* Zr<sub>2</sub>ScKO<sub>6</sub> (space group No. 123): r2SCAN lowest optical-branch frequency at the BZ center (negative for an imaginary mode) -280.3 cm^-1
* NiCoNb<sub>2</sub>Si<sub>2</sub> (space group No. 166): PBEsol average volume per atom 15 Å^3/atom
* Hg4Se3S (space group P-43m): HSE06 calculated band gap 0.0 eV
* CrGeTe<sub>3</sub>, atomically thin sheet, +1.2% biaxial strain in its plane: PBEsol net spin moment 0.6 μ_B/atom